Simulation summary

When BiAlB2O6 [C2, No. 5] (+2.25% shear strain between [100] and [010]) is calculated with DFT-PBEsol (remark: doubtful), the hole mass (harmonic mean over directions) is 2.027 m_e.

When La3V2O7 [I4/mmm, No. 139] is calculated with DFT-PBEsol (remark: not the ground state), the net magnetic moment is 0.19 μB/atom.